Calculated properties

formula & symmetry & case & method & unpaired electrons (charge +1) & unpaired electrons (charge 0) & unpaired electrons (charge -1) \\
\hline
tetragonal AgGaSiS4 & I-4 & Si_Ga defect & r²SCAN with HSE06 band edges & 0.00 & 1 & 0.00 \\